Simulation summary

compound & symmetry & functional & result \\
\hline
RuTi$_{3}$ & P4/mmm & BEEF-vdW & cell volume per atom 15.9 A^3/atom \\
C$_{6}$Si$_{5}$W & P3m1 & DFT-PBEsol & lowest ω$_{opt}$(Γ) (< 0 if imaginary) 73.39 cm⁻¹ \\